At the PBE+U level, Cu6In3Al2GaO12 in P-31m (remark: doubtful: it includes the strain energy of another functional's geometry) shows an alloy formation enthalpy from the P-3m1 parent compounds Cu<sub>2</sub>InGaO<sub>4</sub> and Cu<sub>2</sub>InAlO<sub>4</sub> of -0.151 meV per atom.